Computed values

When a neutral Co vacancy in MnCo2Al (P4/mmm) (32-atom cell) is calculated with DFT (r2SCAN), the mean outward shift of the defect site's first shell of neighbours is 0.000 Å and the largest shift of a host atom is 0.037 Å.
We ran HSE12s on the (001) surface of Ba2NbN3 (C2/c) (19.7 Å film) and found that its electron affinity is 1.4 eV.
When monoclinic Y6C2PS3 (C2/m, monoclinic) is calculated with MACE-MPA-0 (machine-learned potential) (remark: without LO-TO splitting), the highest zone-center phonon frequency is 389 cm-1.
When a thin (100)-oriented layer of AuCu2Zn (approximately 8 Å thick, with Pd on the outermost Au sites) is calculated with SG4 (remark: doubtful), the density of states within about 0.2 eV of the Fermi level is 0.400 states/eV per atom.
When a (001) slab of monoclinic Nb2WMo8 (C2/m, monoclinic) (thickness t = 6.8 Å) is calculated with hybrid DFT (HSE06), the computed band gap is 0.0 eV.
We ran r2SCAN+D3(BJ) on In at the Mo position in orthorhombic MoP2 (molybdenum diphosphide) (Cmc21, orthorhombic) (8.33% In substitution) and found that its density of states within about 0.4 eV of the Fermi level is 0.221 states/eV per atom.
When a neutral Ge-on-Ga antisite (site 1 of 3) in tetragonal Sr2ZnGa4Ge3 (P-4m2, tetragonal) (40-atom simulation cell, with respect to the elemental phases) is calculated with PET-OMat-S (machine-learned potential), the formation energy is 0.5 eV.
When Re at the Ni position in L12 Ni3Fe (Pm-3m, cubic) (site fraction 1/24) is calculated with PET-OMat-S (machine-learned potential), the substitution energy is 0.8 eV.
We ran DFT (PBEsol) on the (11-20) surface of ZrCuSn (P-6m2) (8.8 Å film) and found that its work function is 4.2 eV.
When a neutral Li interstitial defect in monoclinic Sr2CdTeO6 (C2/m, monoclinic) (30-atom simulation cell, with respect to the elemental phases) is calculated with MACE-MPA-0+D3(BJ) (machine-learned potential), the formation energy is -0.5 eV.
When a (101) slab of tetragonal TaPd (P4/mmm, tetragonal) (thickness t = 11.5 Å) is calculated with DFT-LDA (remark: doubtful: it includes the strain energy of another functional's geometry), the surface energy is 2.5 J/m2.
We ran DFT (r2SCAN) on a (100) slab of tetragonal MgGa2Al2 (I4/mmm, tetragonal) (thickness t = 10.3 Å) and found that its mean distance to the nearest neighbour is 2.613 Å, its distance between the film's outermost nuclei is 8.598 Å and its shortest distance between two atoms is 2.385 Å.
When a (010) slab of orthorhombic NaLiTe (Pnma, orthorhombic) (thickness t = 11.4 Å) is calculated with DFT (PBEsol), the surface energy is 0.4 J/m2.
We ran optB88-vdW on a neutral Si-on-Ga antisite in Ta5GaSi2 (I4/mcm) (32-atom cell, from the pure elements) (remark: doubtful: it includes the strain energy of another functional's geometry) and found that its formation energy is -0.6 eV.
We ran hybrid DFT (HSE06) on P at the Si position (site 7 of 10) in rhombohedral SnGe3Si10 (R3m, rhombohedral) (site fraction 1/30) and found that its density of states within about 0.4 eV of the Fermi level is 0.117 states/eV per atom.
We ran DFT (PBEsol) on cubic HfPtCuIn (F-43m, cubic) (remark: without LO-TO splitting) and found that its highest zone-center phonon frequency is 155 cm-1.